With HISS, we obtain for Sb2AsTe [C2/m] a calculated band gap E_g of 0.00 eV.
Calculations on tetragonal LaPRu2Si [I4mm, No. 107] (at the lattice parameters of SrRu2SiP) with DFT-HSE06 yield a DOS within ~0.2 eV of E_F of 0.334 states/eV per atom.
With mTASK, we obtain for K2TeAt6 [I4/m] a calculated band gap E_g of 1.87 eV.
With rev-vdW-DF2, we obtain for trigonal Al6BGaN8 [P3m1, No. 156] (at the lattice parameters of InAl6BN8) an orientationally averaged effective hole mass (harmonic average) of 0.736 m_0.